DFT results

crystal, symmetry, functional, result
CO2, P4_2/mnm, optB88-vdW, formation energy -1.4 eV per atom
BeHgZnCdS4, Cm, DFT (PBEsol), calculated smallest direct gap 1.148 eV